Task: estimate the LDA result for a C54-TiSi₂(100) slab (6.0 Å film).
Answer: density of states N(E) averaged over approximately E_F ± 0.2 eV 0.679 states/eV per atom

Q: What does PBEsol give for C1 Hf1 N1 Ti1 in R3m?
A: The ΔH_f is -1.44 eV atom⁻¹.

Q: What does PBE give for a neutral Zn vacancy in B2 MnZn (32-atom cell, Zn-rich)?
A: The ΔE_f is 1.33 eV.

Q: What does PET-OMat-S+D3(BJ) (machine-learned potential) give for a chalcopyrite-type ZnSnSb₂(110) slab (4.5 Å film)?
A: The E_surf is 0.56 J/m².